compound, symmetry, system, method, remark, result
epsilon-Fe₅Al₈, -, "Zn-for-Fe substitution (13-fold site), 1 in 10", WC, doubtful: it includes the strain energy of another functional's geometry, ΔE_sub 0.50 eV
Au5In3, Cmcm, "Pb substituting for In (7-fold site), 1 in 12", GGA-PBEsol, -, "a-axis lattice constant 8.524 Å; lattice constant b 7.337 Å; unit-cell edge length c 10.17 Å; ⟨d_NN⟩ (dopant site, 7-fold coordination) 2.966 Å; relative change in volume per atom 1.174 %"
monoclinic ZrTiS₄, P2/m, "nanosheet, 1 layer", r2SCAN+D3(BJ), -, cleavage energy 0.37 J/m2
rhombohedral Cu₂Ti₃CrS₈, R3̄m, "neutral Cu antisite on the Ti site, 28-atom cell", r2SCAN+rVV10, not the ground state, D(E) averaged from about 0.4 eV below to about 0.4 eV above E_F 0.305 states/eV per atom; largest on-site spin moment 2.779 μB
orthorhombic Zn₃V₂O₈, Cmce, "Te-for-Zn substitution (site 1 of 2), 1 in 6", PBEsol+DMFT, -, long-time d-shell moment in the paramagnet (maximum over sites) 0.951 μB; maximum instantaneous local moment of a d shell 1.594 μB
cubic MgAg₂Zn (110) surface, Fm3̄m, 6.8 Å film, vdW-DF3-opt2, -, D(E) averaged from about 0.2 eV below to about 0.2 eV above E_F 0.408 states/eV per atom
tetragonal Hf₂PdH₂ (101) surface, I4/mmm, 12.2 Å film, HSE, -, theoretical bandgap energy 0.00 eV
trigonal HfVBr₆, P3̄1m, "S-for-Br substitution, 1 in 18", r2SCAN+D3(BJ), -, "a-axis lattice constant 6.592 Å; unit-cell edge length c 6.325 Å; ⟨d_NN⟩ (dopant site, 2-fold coordination) 2.334 Å; relative change in volume per atom -1.269 %"
monoclinic In₃GaAl₂P₆, Pm, "neutral Al antisite on the P site (site 3 of 6), 24-atom cell", r²SCAN, -, average displacement of first-nearest-neighbor atoms away from the defect site 0.129 Å; largest atomic shift in the host crystal 0.224 Å
monoclinic Hf₂CoSn (100) surface, P2₁/m, 5.4 Å film, HSEsol, -, D(E) averaged from about 0.2 eV below to about 0.2 eV above E_F 0.509 states/eV per atom
orthorhombic TiMo₃ (010) surface, Immm, 8.8 Å film, BEEF-vdW, doubtful: it includes the strain energy of another functional's geometry, surface energy γ 2.68 J/m2
triclinic InGa₃TeSe₃, P1, "As-for-Se substitution (site 6 of 6), 1 in 12", revPBE0, doubtful, theoretical largest E_g near the Fermi energy 0.237 eV; theoretical electronic gap between occupied and empty levels 0.000 eV; net spin magnetic moment per cell 0.500 μB; largest on-site spin moment 0.141 μB
rhombohedral Mn₃Co₂Te₆, R3̄, -, TM, doubtful: it includes the strain energy of another functional's geometry, formation energy per atom -0.18 eV atom⁻¹
YCuSi, P-6m2, "(11-20) surface, 16.3 Å film", r²SCAN, -, E_vac − E_F 3.97 eV
trigonal Ba₂Zn₂O₂SeTe, P3m1, -, HSE, -, average volume per atom 24.6 Å^3/atom
cubic HfZrMoIr (110) surface, F4̄3m, 11.5 Å film, GGA-PBEsol, -, E_vac − E_F 4.31 eV
RuIrCo, I4mm, -, r²SCAN, -, D(E) averaged from about 0.4 eV below to about 0.4 eV above E_F 1.043 states/eV per atom; spin polarization near the Fermi level -13.34 %
monoclinic BaW₂O₆, C2/m, -, HSEsol, -, theoretical bandgap energy 2.38 eV
tetragonal Ag₂Cu, P4/nmm, -, HISS, -, theoretical bandgap energy 0.00 eV
CdZn4SeTe4, Cm, "Sb substituting for Cd, 1 in 5", N12, -, net spin magnetic moment per cell 0.985 μB; largest on-site spin moment 0.222 μB
orthorhombic HfZr₂Co₄Si₄, Imm2, -, MACE-MPA-0 (machine-learned potential), -, formation energy per atom -0.83 eV atom⁻¹
triclinic Rh₂Cu₅, P1̄, "neutral Rh-site vacancy, 28-atom cell", GGA-PBEsol, -, D(E) averaged from about 0.4 eV below to about 0.4 eV above E_F 0.897 states/eV per atom
Mg₂Pd₃Sb, -, "(112̄0)-cut slab, about 9 Å thick (on the ordered crystal's own axes), with Cd for the outermost Mg", r²SCAN, -, D(E) averaged from about 0.2 eV below to about 0.2 eV above E_F 0.348 states/eV per atom
Sn₂NiF₆, -, nanosheet, r²SCAN, -, electron affinity (EA) 4.04 eV
tetragonal Sc₂Ir₅B₂Si, P4/mbm, "neutral B-site vacancy, 40-atom cell", r²SCAN, -, average displacement of first-nearest-neighbor atoms away from the defect site 0.032 Å; largest atomic shift in the host crystal 0.096 Å
monoclinic HfNb₃C₂N₂, Cm, -, HSE, -, theoretical bandgap energy 0.00 eV
hexagonal BaY₃Ru (101̄0) surface, P6₃/mmc, 20.2 Å film, r2SCAN+rVV10+SOC, doubtful: it includes the strain energy of another functional's geometry, surface energy γ 0.70 J/m2
Cu4Al, P-3m1, "(10-10) surface, 9.1 Å film", GGA-PBEsol, -, surface energy γ 1.29 J/m2
orthorhombic YTaN₂O, Pmc2₁, -, SevenNet-l3i5 (machine-learned potential), -, frequency of the lowest Γ-point optical mode (negative values denote imaginary frequencies) 76.28 1/cm
tetragonal Ti₄FeRh, P4/mmm, -, HSE, doubtful: it includes the strain energy of another functional's geometry, formation energy per atom -0.34 eV atom⁻¹
monoclinic Ta₄Te₇S, Pm, -, OFR2, "doubtful: the cells may differ in a second way, such as a distortion that only some of them made, so their differences needn't come from the stated change", D(E) averaged from about 0.4 eV below to about 0.4 eV above E_F 0.537 states/eV per atom
trigonal PtTiNb₂S₈, P3m1, -, r2SCAN+D3(BJ)-ATM+SOC, -, D(E) averaged from about 0.4 eV below to about 0.4 eV above E_F 0.367 states/eV per atom